Calculated properties

According to LDA+SOC, LiPtPd2 (P4/mmm) has a density of states within about 0.2 eV of the Fermi level of 0.826 states/eV per atom and a mean Fermi velocity of 3.555 10⁵ m/s. According to PET-MAD-S 1.6 (machine-learned potential), ZnMgHg2Se4 (Ama2) has a transverse speed of sound in a polycrystal of 1.669 km/s and an elastic Debye temperature of 186.1 K. According to HSE06, NiNb2 (Cmmm) (Amm2-ordered) (remark: doubtful: it includes the strain energy of another functional's geometry) has an energy relative to the Fmmm order of 116.9 meV/atom. At the SevenNet-l3i5 (machine-learned potential) level, Co7Mn (Fm-3m) (+2% biaxial strain parallel to (001)) shows an energy relative to the unstrained cell of 3.544 meV/atom and a mean in-plane stress, positive in tension of 2.525 GPa. According to EAM (force field), Al3Cu8CoTi4 (P4/mmm) (-1.6% biaxial strain parallel to (001)) (remark: doubtful: it relaxed to a cell whose proportions differ from the given one's by over 8%) has an energy relative to the unstrained cell of 0.594 meV/atom and a mean in-plane stress, positive in tension of -0.381 GPa. At the DD-r2SCANH level, AgP3O8 (C2/m) shows an onset of strong absorption (10 per μm) of 9.810 eV, a reflectance at 589 nm of 4.952 %, a refractive index at 589 nm of 1.572, an extinction coefficient at 589 nm of 0.000, a refractive index at 193 nm of 1.672 and an extinction coefficient at 193 nm of 0.000. At the BEEF-vdW level, TaCs2Br6 (Fm-3m) shows a volume of 39.1 Å³ per atom. At the PBEsol level, GaInSe2 (P42/m) shows an electron effective mass of 0.28 electron masses. According to HSE06, In4La3Ge2 (C2/m) (-1.5% biaxial strain parallel to (001)) has a calculated band gap of 0.00 eV. At the MACE-MPA-0 (machine-learned potential) level, Ta2Sc3Y3O14 (C2) shows a formation energy of -3.49 eV per atom. According to PBEsol+SOC, MnAl (P4/mmm) has a magnetic moment of 1.13 μB per atom. According to HLE17, Zn2Ni2NbTi (P-3m1) (-1.5% biaxial strain parallel to (0001)) has a density of states within about 0.2 eV of the Fermi level of 0.632 states/eV per atom. At the HSE06 level, V4TaZr (Pmma) shows a calculated band gap of 0.00 eV. At the CHGNet 0.3.0 (machine-learned potential) level, La2Ni4InSi3 (P-4m2) (-1.5% uniaxial strain along [100]) shows a volume of 17.2 Å³ per atom. At the r²SCAN level, GaPtMo (Cmmm) (uniaxially strained by +2% along [100]) shows a density of states within about 0.2 eV of the Fermi level of 0.582 states/eV per atom, an energy relative to the unstrained cell of 1.752 meV/atom and a uniaxial stress, positive in tension of 1.531 GPa. According to EAM (force field), Au4Ni3 (I4/mmm) (remark: without LO-TO splitting) has a highest zone-center phonon of 229 cm⁻¹.